Relaxed structures from a DFT study of B on Ga's site at the threading edge (a-type) dislocation in GaN (P63mc)

They can include metastable forms and reference structures, such as a clean host or a free molecule. Learned potentials proposed many of the starting structures, and made any amorphous part.

The defect in the dipole's cell (BGa339N340, charge +1, net moment 3 μB), relaxed in r2SCAN:
680
Lattice="27.1054 0 -0.0001 1.511 27.6512 -0.0001 0 0 10.3674" pbc="T T T"
Ga 16.193 1.603 0
Ga 12.82 1.771 0.002
Ga 2.55 1.933 0.001
Ga 9.424 1.95 0.003
Ga 5.992 2.12 0.001
Ga 4.119 4.725 0.005
Ga 7.865 4.747 0.007
Ga 1.941 7.347 0
Ga 10.048 7.402 0.003
Ga 17.982 9.813 -0.001
Ga 14.918 9.944 0
Ga 11.905 10.133 0.002
Ga 8.979 10.422 0
Ga 16.502 12.693 0.001
Ga 13.51 12.899 0.001
Ga 10.536 13.128 0.002
Ga 7.522 13.293 0.001
Ga 18.051 15.417 0
Ga 15.083 15.668 0.002
Ga 12.085 15.866 0.003
Ga 9.054 16.019 0.003
Ga 5.976 16.059 0
Ga 16.717 18.426 0.007
Ga 13.69 18.61 0.007
Ga 7.512 18.819 0.001
Ga 10.621 18.751 0.005
Ga 18.698 21.125 0.021
Ga 23.339 21.1 0.014
Ga 15.483 21.313 0.006
Ga 12.301 21.461 0.004
Ga 9.107 21.55 0.002
Ga 21.023 23.652 0.008
Ga 17.498 23.905 0.01
Ga 14.118 24.096 0.005
Ga 10.795 24.24 0.002
Ga 7.504 24.293 0
Ga 19.345 26.471 0.002
Ga 26.134 26.649 0
Ga 15.932 26.666 0.005
Ga 2.443 26.845 -0.001
Ga 12.544 26.85 0.004
Ga 5.833 26.998 -0.001
Ga 9.17 26.999 0.001
N 17.985 9.826 1.945
N 21.082 9.786 1.941
N 24.172 9.861 1.94
N 14.911 9.957 1.948
N 11.88 10.145 1.948
N 27.213 10.052 1.941
N 3.038 10.372 1.928
N 8.945 10.42 1.931
N 5.99 10.655 1.906
N 19.541 12.587 1.934
N 22.578 12.596 1.928
N 16.514 12.714 1.942
N 25.581 12.785 1.931
N 13.517 12.918 1.946
N 1.44 13.062 1.932
N 10.54 13.137 1.941
N 4.441 13.294 1.929
N 7.533 13.317 1.932
N 21.068 15.35 1.91
N 18.069 15.448 1.933
N 24.016 15.506 1.907
N 15.096 15.691 1.946
N 26.984 15.776 1.928
N 12.097 15.883 1.945
N 2.893 15.989 1.934
N 9.066 16.034 1.941
N 5.977 16.07 1.938
N 19.644 18.144 1.904
N 16.721 18.446 1.95
N 22.505 18.357 1.929
N 25.393 18.482 1.909
N 1.302 18.695 1.934
N 4.395 18.804 1.941
N 7.517 18.825 1.945
N 10.628 18.762 1.948
N 26.595 21.34 1.93
N 2.697 21.49 1.945
N 5.906 21.559 1.95
N 19.522 1.514 1.964
N 16.196 1.578 1.967
N 22.85 1.557 1.963
N 12.817 1.749 1.967
N 26.238 1.712 1.964
N 2.555 1.912 1.968
N 9.417 1.934 1.971
N 5.991 2.095 1.977
N 17.885 4.273 1.96
N 21.163 4.257 1.958
N 24.466 4.327 1.959
N 14.591 4.37 1.963
N 0.723 4.488 1.964
N 11.243 4.537 1.967
N 4.165 4.709 1.976
N 7.815 4.732 1.979
N 19.527 7.01 1.952
N 22.734 7.029 1.951
N 16.328 7.076 1.954
N 25.955 7.14 1.953
N 13.122 7.213 1.958
N 2.097 7.354 1.959
N 9.886 7.412 1.963
N 5.214 7.796 1.967
N 6.78 7.809 1.969
N 13.694 18.627 1.95
N 23.297 20.921 1.964
N 18.689 21.118 1.964
N 15.475 21.317 1.955
N 9.109 21.547 1.953
N 12.3 21.46 1.955
N 21.023 23.582 1.987
N 24.53 23.805 1.963
N 17.495 23.868 1.976
N 14.115 24.075 1.966
N 27.964 24.077 1.957
N 4.204 24.231 1.957
N 10.796 24.224 1.962
N 7.505 24.28 1.96
N 19.352 26.434 1.974
N 22.709 26.426 1.97
N 15.934 26.635 1.969
N 26.123 26.6 1.965
N 2.441 26.814 1.962
N 12.544 26.827 1.966
N 5.829 26.976 1.966
N 9.174 26.98 1.968
Ga 21.19 0.642 2.59
Ga 17.853 0.651 2.592
Ga 14.473 0.824 2.595
Ga 24.57 0.794 2.59
Ga 0.88 0.996 2.593
Ga 11.083 1.011 2.596
Ga 4.303 1.173 2.592
Ga 7.678 1.178 2.593
Ga 16.224 3.429 2.592
Ga 19.522 3.365 2.591
Ga 22.824 3.406 2.59
Ga 12.888 3.587 2.594
Ga 26.173 3.55 2.591
Ga 2.474 3.747 2.596
Ga 9.502 3.771 2.598
Ga 5.992 3.964 2.599
Ga 17.913 6.118 2.591
Ga 21.135 6.1 2.589
Ga 14.694 6.215 2.591
Ga 24.369 6.168 2.589
Ga 0.521 6.322 2.586
Ga 11.456 6.375 2.588
Ga 3.82 6.526 2.588
Ga 8.173 6.551 2.591
Ga 16.411 8.921 2.593
Ga 19.524 8.851 2.591
Ga 22.65 8.868 2.59
Ga 25.754 8.978 2.591
Ga 13.332 9.058 2.595
Ga 1.696 9.184 2.594
Ga 10.299 9.248 2.598
Ga 4.612 9.557 2.578
Ga 7.382 9.576 2.579
Ga 21.064 11.617 2.588
Ga 17.994 11.663 2.592
Ga 24.132 11.695 2.586
Ga 14.957 11.804 2.594
Ga 27.149 11.9 2.586
Ga 11.957 12.001 2.594
Ga 3.01 12.201 2.588
Ga 8.981 12.249 2.592
Ga 5.993 12.419 2.59
Ga 19.541 14.409 2.588
Ga 22.584 14.412 2.58
Ga 16.516 14.55 2.594
Ga 25.579 14.621 2.578
Ga 13.537 14.77 2.593
Ga 1.445 14.896 2.584
Ga 10.539 14.974 2.593
Ga 4.453 15.104 2.591
Ga 7.515 15.127 2.593
Ga 21.1 17.144 2.576
Ga 18.088 17.258 2.597
Ga 24.032 17.313 2.572
Ga 15.144 17.539 2.599
Ga 26.961 17.611 2.581
Ga 12.122 17.723 2.595
Ga 2.876 17.815 2.588
Ga 5.962 17.894 2.591
Ga 9.059 17.86 2.593
B 22.683 19.693 2.646
Ga 16.95 20.276 2.606
Ga 25.138 20.283 2.592
Ga 1.143 20.519 2.581
Ga 13.837 20.461 2.595
Ga 4.321 20.632 2.586
Ga 10.682 20.594 2.592
Ga 7.506 20.655 2.589
Ga 22.866 22.806 2.595
Ga 19.143 22.906 2.619
Ga 15.735 23.133 2.6
Ga 26.33 23.144 2.586
Ga 2.573 23.315 2.586
Ga 12.416 23.29 2.593
Ga 5.867 23.391 2.588
Ga 9.138 23.38 2.591
Ga 21.033 25.5 2.593
Ga 17.591 25.707 2.596
Ga 24.452 25.664 2.586
Ga 14.194 25.906 2.596
Ga 27.883 25.905 2.589
Ga 4.167 26.067 2.589
Ga 7.503 26.119 2.591
Ga 10.829 26.062 2.593
Ga 19.774 19.808 2.781
N 22.523 19.742 4.037
N 17.914 6.122 4.545
N 21.13 6.106 4.543
N 14.709 6.216 4.545
N 24.352 6.175 4.542
N 0.461 6.317 4.538
N 11.52 6.365 4.542
N 3.627 6.501 4.533
N 8.371 6.525 4.535
N 19.521 8.841 4.536
N 16.408 8.906 4.537
N 22.648 8.859 4.533
N 13.339 9.039 4.538
N 25.749 8.963 4.532
N 1.68 9.16 4.532
N 10.323 9.222 4.538
N 4.567 9.554 4.504
N 7.435 9.576 4.506
N 17.978 11.637 4.531
N 21.062 11.597 4.526
N 24.145 11.671 4.524
N 14.941 11.778 4.536
N 27.17 11.87 4.527
N 11.944 11.974 4.538
N 3.018 12.186 4.521
N 8.979 12.234 4.526
N 5.995 12.39 4.511
N 19.514 14.364 4.519
N 22.595 14.377 4.511
N 16.491 14.518 4.531
N 25.61 14.579 4.515
N 13.518 14.743 4.538
N 1.461 14.878 4.523
N 10.525 14.955 4.534
N 4.463 15.084 4.524
N 7.508 15.107 4.528
N 21.038 17.046 4.475
N 18.054 17.224 4.521
N 24.052 17.245 4.489
N 15.129 17.516 4.543
N 26.963 17.597 4.522
N 12.109 17.705 4.541
N 2.881 17.801 4.529
N 9.05 17.847 4.537
N 5.96 17.884 4.533
N 25.162 20.317 4.532
N 1.157 20.522 4.534
N 13.823 20.457 4.55
N 4.325 20.634 4.539
N 10.674 20.592 4.546
N 7.504 20.656 4.543
N 22.88 22.92 4.549
N 2.573 23.339 4.548
N 5.867 23.409 4.549
N 17.847 0.68 4.56
N 21.192 0.672 4.558
N 24.579 0.839 4.553
N 14.467 0.857 4.558
N 0.887 1.037 4.556
N 11.078 1.045 4.56
N 4.311 1.215 4.563
N 7.671 1.218 4.564
N 16.22 3.448 4.553
N 19.52 3.383 4.552
N 22.826 3.429 4.551
N 12.888 3.609 4.555
N 26.174 3.579 4.552
N 2.474 3.777 4.562
N 9.504 3.797 4.564
N 5.993 4.036 4.578
N 19.84 19.856 4.593
N 16.932 20.278 4.55
N 19.148 22.941 4.582
N 15.738 23.154 4.566
N 26.331 23.183 4.55
N 12.415 23.307 4.557
N 9.136 23.396 4.552
N 21.027 25.535 4.571
N 17.586 25.747 4.563
N 24.466 25.73 4.553
N 14.19 25.939 4.559
N 27.89 25.949 4.552
N 4.173 26.102 4.554
N 7.502 26.146 4.556
N 10.823 26.092 4.558
Ga 23.384 21.087 5.05
Ga 22.458 18.146 5.054
Ga 19.52 1.536 5.182
Ga 16.193 1.604 5.183
Ga 22.852 1.585 5.181
Ga 26.238 1.744 5.181
Ga 12.82 1.772 5.185
Ga 2.551 1.936 5.183
Ga 9.423 1.954 5.185
Ga 5.992 2.119 5.184
Ga 17.886 4.286 5.181
Ga 21.16 4.271 5.18
Ga 24.458 4.344 5.179
Ga 14.599 4.382 5.181
Ga 0.702 4.497 5.18
Ga 11.266 4.542 5.183
Ga 4.127 4.715 5.193
Ga 7.857 4.736 5.196
Ga 19.525 7.012 5.179
Ga 22.719 7.032 5.178
Ga 16.339 7.075 5.18
Ga 25.909 7.14 5.177
Ga 13.169 7.209 5.18
Ga 1.941 7.344 5.179
Ga 10.049 7.401 5.183
Ga 4.799 7.801 5.171
Ga 7.199 7.825 5.174
Ga 17.981 9.812 5.182
Ga 21.078 9.776 5.18
Ga 24.167 9.849 5.179
Ga 14.915 9.943 5.184
Ga 27.197 10.039 5.181
Ga 11.901 10.132 5.186
Ga 3.006 10.386 5.182
Ga 8.982 10.432 5.186
Ga 5.993 10.624 5.183
Ga 19.528 12.556 5.18
Ga 22.584 12.572 5.176
Ga 16.501 12.692 5.183
Ga 25.597 12.758 5.175
Ga 13.508 12.898 5.184
Ga 1.448 13.055 5.177
Ga 10.536 13.128 5.185
Ga 4.453 13.281 5.183
Ga 7.524 13.303 5.186
Ga 21.051 15.286 5.171
Ga 18.049 15.42 5.183
Ga 24.041 15.457 5.171
Ga 15.082 15.667 5.185
Ga 26.993 15.762 5.17
Ga 12.085 15.865 5.186
Ga 2.903 15.977 5.18
Ga 9.055 16.021 5.186
Ga 5.977 16.062 5.184
Ga 19.617 18.108 5.19
Ga 16.713 18.429 5.186
Ga 25.368 18.475 5.162
Ga 13.686 18.611 5.19
Ga 1.298 18.687 5.177
Ga 4.393 18.8 5.182
Ga 7.513 18.821 5.185
Ga 10.62 18.752 5.188
Ga 18.641 21.115 5.197
Ga 15.46 21.315 5.192
Ga 26.618 21.355 5.182
Ga 2.702 21.499 5.179
Ga 12.292 21.462 5.188
Ga 5.906 21.566 5.182
Ga 9.106 21.551 5.185
Ga 21.012 23.643 5.198
Ga 17.494 23.907 5.197
Ga 24.552 23.889 5.181
Ga 14.114 24.1 5.19
Ga 27.967 24.114 5.18
Ga 10.794 24.242 5.186
Ga 4.206 24.254 5.181
Ga 7.504 24.295 5.183
Ga 19.343 26.47 5.184
Ga 22.713 26.462 5.181
Ga 26.133 26.649 5.18
Ga 15.93 26.668 5.188
Ga 2.444 26.848 5.182
Ga 12.542 26.853 5.187
Ga 5.833 27 5.183
Ga 9.17 27.001 5.185
N 22.466 18.136 6.98
N 23.44 21.141 7.006
N 19.521 1.518 7.147
N 22.851 1.562 7.147
N 26.243 1.719 7.146
N 2.557 1.913 7.15
N 17.884 4.274 7.143
N 21.163 4.258 7.142
N 24.467 4.329 7.143
N 14.59 4.37 7.146
N 0.725 4.491 7.148
N 19.526 7.008 7.135
N 22.734 7.028 7.134
N 16.326 7.074 7.137
N 25.956 7.14 7.135
N 13.12 7.212 7.14
N 2.098 7.356 7.133
N 9.886 7.414 7.137
N 5.208 7.794 7.119
N 6.786 7.808 7.12
N 17.982 9.819 7.128
N 21.081 9.781 7.124
N 24.174 9.857 7.123
N 14.909 9.954 7.131
N 27.215 10.05 7.123
N 11.879 10.144 7.131
N 3.038 10.373 7.108
N 8.945 10.419 7.112
N 5.99 10.652 7.096
N 19.532 12.567 7.116
N 22.579 12.583 7.11
N 16.508 12.706 7.125
N 25.585 12.777 7.114
N 13.514 12.916 7.129
N 1.44 13.063 7.115
N 10.538 13.136 7.123
N 4.442 13.293 7.114
N 7.531 13.315 7.116
N 21.046 15.297 7.096
N 18.052 15.432 7.118
N 24.024 15.482 7.104
N 15.088 15.688 7.13
N 26.981 15.78 7.111
N 12.092 15.882 7.128
N 2.892 15.989 7.118
N 9.063 16.033 7.125
N 5.976 16.069 7.122
N 19.59 18.084 7.099
N 16.698 18.448 7.133
N 25.368 18.498 7.105
N 13.681 18.627 7.133
N 1.296 18.697 7.117
N 4.392 18.804 7.125
N 7.514 18.825 7.129
N 10.622 18.762 7.131
N 18.571 21.152 7.133
N 15.45 21.318 7.144
N 26.611 21.352 7.13
N 2.7 21.491 7.131
N 9.106 21.548 7.137
N 12.29 21.461 7.139
N 5.906 21.559 7.134
N 24.562 23.873 7.148
N 14.111 24.079 7.15
N 27.972 24.087 7.139
N 4.206 24.233 7.141
N 10.794 24.226 7.146
N 7.504 24.281 7.143
N 26.136 26.622 7.146
N 2.444 26.818 7.145
N 12.543 26.828 7.15
N 5.83 26.977 7.15
N 16.195 1.581 7.15
N 12.816 1.751 7.15
N 9.417 1.934 7.152
N 5.991 2.096 7.16
N 11.242 4.539 7.151
N 4.166 4.707 7.162
N 7.815 4.731 7.164
N 21.025 23.601 7.176
N 17.486 23.884 7.162
N 19.348 26.442 7.157
N 22.71 26.437 7.154
N 15.93 26.641 7.153
N 9.173 26.981 7.151
Ga 21.059 17.087 7.747
Ga 24.002 17.309 7.739
Ga 22.221 19.885 7.696
Ga 25.104 20.323 7.744
Ga 21.188 0.65 7.774
Ga 17.852 0.656 7.776
Ga 14.471 0.827 7.779
Ga 24.576 0.808 7.775
Ga 0.882 0.999 7.777
Ga 11.083 1.011 7.78
Ga 4.304 1.174 7.777
Ga 7.678 1.178 7.778
Ga 16.223 3.43 7.776
Ga 19.521 3.368 7.774
Ga 22.824 3.409 7.774
Ga 12.888 3.588 7.779
Ga 26.174 3.554 7.776
Ga 2.471 3.743 7.785
Ga 9.505 3.767 7.787
Ga 5.993 3.963 7.792
Ga 17.912 6.118 7.774
Ga 21.135 6.101 7.773
Ga 14.693 6.214 7.776
Ga 24.369 6.169 7.773
Ga 0.519 6.323 7.776
Ga 11.459 6.375 7.779
Ga 3.793 6.511 7.79
Ga 8.2 6.536 7.792
Ga 19.523 8.848 7.774
Ga 16.409 8.917 7.777
Ga 22.65 8.867 7.773
Ga 25.755 8.977 7.775
Ga 13.331 9.057 7.78
Ga 1.696 9.185 7.783
Ga 10.3 9.249 7.787
Ga 4.607 9.571 7.792
Ga 7.387 9.591 7.793
Ga 21.062 11.611 7.771
Ga 17.987 11.653 7.776
Ga 24.134 11.691 7.77
Ga 14.952 11.8 7.778
Ga 27.151 11.897 7.771
Ga 11.955 12 7.778
Ga 3.008 12.204 7.776
Ga 8.982 12.25 7.781
Ga 5.992 12.42 7.783
Ga 19.519 14.384 7.771
Ga 22.582 14.399 7.762
Ga 16.503 14.54 7.777
Ga 25.585 14.613 7.763
Ga 13.531 14.769 7.777
Ga 1.442 14.9 7.768
Ga 10.536 14.973 7.778
Ga 4.451 15.104 7.776
Ga 7.513 15.126 7.779
Ga 18.053 17.246 7.786
Ga 15.13 17.538 7.779
Ga 26.945 17.62 7.76
Ga 12.114 17.722 7.778
Ga 2.87 17.815 7.771
Ga 5.959 17.894 7.775
Ga 9.055 17.859 7.777
Ga 19.8 19.866 7.754
Ga 16.93 20.277 7.797
Ga 1.144 20.52 7.768
Ga 13.824 20.461 7.78
Ga 4.322 20.632 7.771
Ga 10.676 20.594 7.776
Ga 7.504 20.655 7.774
Ga 19.126 22.905 7.794
Ga 22.913 22.887 7.76
Ga 15.731 23.134 7.779
Ga 26.337 23.161 7.767
Ga 2.574 23.317 7.769
Ga 12.414 23.291 7.776
Ga 5.867 23.391 7.772
Ga 9.137 23.381 7.774
Ga 21.028 25.512 7.774
Ga 17.588 25.716 7.78
Ga 24.468 25.705 7.773
Ga 14.193 25.908 7.779
Ga 27.888 25.913 7.773
Ga 4.168 26.068 7.774
Ga 7.503 26.119 7.775
Ga 10.829 26.063 7.777
N 19.792 19.825 9.637
N 22.249 19.843 9.566
N 17.847 0.68 9.744
N 21.192 0.674 9.742
N 24.58 0.839 9.739
N 14.468 0.855 9.742
N 0.885 1.034 9.74
N 11.08 1.041 9.744
N 4.31 1.213 9.747
N 7.672 1.215 9.748
N 16.221 3.448 9.737
N 19.52 3.383 9.736
N 22.825 3.429 9.735
N 12.89 3.607 9.739
N 26.172 3.578 9.736
N 2.468 3.769 9.747
N 9.51 3.788 9.749
N 17.916 6.122 9.728
N 21.129 6.107 9.727
N 14.714 6.216 9.729
N 24.348 6.175 9.726
N 0.449 6.32 9.725
N 11.533 6.367 9.729
N 3.569 6.493 9.712
N 8.432 6.516 9.714
N 19.521 8.842 9.719
N 16.41 8.907 9.722
N 22.646 8.86 9.717
N 13.344 9.04 9.722
N 25.743 8.965 9.716
N 1.667 9.162 9.717
N 10.334 9.223 9.722
N 4.544 9.536 9.694
N 7.455 9.555 9.697
N 17.979 11.638 9.716
N 21.062 11.598 9.71
N 24.144 11.674 9.708
N 14.942 11.779 9.72
N 27.164 11.875 9.712
N 11.947 11.976 9.722
N 3.011 12.187 9.706
N 8.983 12.233 9.712
N 5.995 12.372 9.7
N 19.515 14.365 9.705
N 22.594 14.377 9.693
N 16.492 14.52 9.716
N 25.603 14.591 9.701
N 13.519 14.745 9.722
N 1.457 14.882 9.706
N 10.526 14.955 9.718
N 4.462 15.08 9.709
N 7.506 15.102 9.712
N 21.068 17.057 9.682
N 18.061 17.225 9.716
N 24.011 17.284 9.68
N 15.134 17.518 9.725
N 26.951 17.602 9.701
N 12.112 17.706 9.725
N 2.875 17.801 9.713
N 9.05 17.846 9.721
N 5.958 17.882 9.718
N 25.073 20.324 9.708
N 1.133 20.519 9.722
N 13.84 20.456 9.736
N 4.317 20.633 9.724
N 10.679 20.591 9.731
N 7.503 20.655 9.727
N 15.745 23.15 9.747
N 26.327 23.183 9.733
N 2.57 23.337 9.732
N 12.418 23.305 9.74
N 5.866 23.407 9.733
N 9.137 23.394 9.736
N 17.589 25.746 9.748
N 24.468 25.736 9.743
N 14.192 25.936 9.744
N 27.888 25.946 9.737
N 4.172 26.1 9.739
N 7.502 26.144 9.739
N 10.824 26.09 9.742
N 5.993 4.033 9.764
N 16.98 20.275 9.752
N 19.161 22.939 9.763
N 22.892 22.917 9.75
N 21.028 25.541 9.753
Ga 4.883 7.716 10.283
Ga 7.117 7.736 10.286
Ga 24.031 15.473 10.339
Ga 19.63 18.104 10.349
Ga 25.36 18.483 10.335
Ga 26.58 21.348 10.347
Ga 19.52 1.537 10.366
Ga 22.852 1.586 10.365
Ga 26.238 1.743 10.366
Ga 17.886 4.286 10.365
Ga 21.16 4.271 10.364
Ga 24.457 4.344 10.362
Ga 14.6 4.382 10.365
Ga 0.701 4.5 10.362
Ga 11.268 4.544 10.364
Ga 19.525 7.012 10.363
Ga 22.718 7.032 10.362
Ga 16.341 7.075 10.364
Ga 25.905 7.141 10.361
Ga 13.174 7.209 10.364
Ga 21.077 9.777 10.363
Ga 24.164 9.851 10.363
Ga 27.192 10.043 10.365
Ga 3.009 10.376 10.364
Ga 5.992 10.585 10.356
Ga 19.53 12.557 10.365
Ga 22.583 12.574 10.36
Ga 25.592 12.765 10.358
Ga 1.446 13.057 10.361
Ga 4.454 13.271 10.366
Ga 21.053 15.287 10.353
Ga 26.991 15.766 10.355
Ga 2.903 15.975 10.363
Ga 22.455 18.169 10.357
Ga 1.292 18.683 10.361
Ga 4.39 18.798 10.365
Ga 2.689 21.496 10.362
Ga 5.902 21.564 10.366
Ga 24.552 23.89 10.362
Ga 27.964 24.109 10.364
Ga 4.204 24.251 10.365
Ga 22.714 26.465 10.365
